Calculated properties

W5Mo7 [C2/m] | PBEsol | minimum optical phonon frequency ω_min at the Γ point (imaginary modes negative) 101.5 cm-1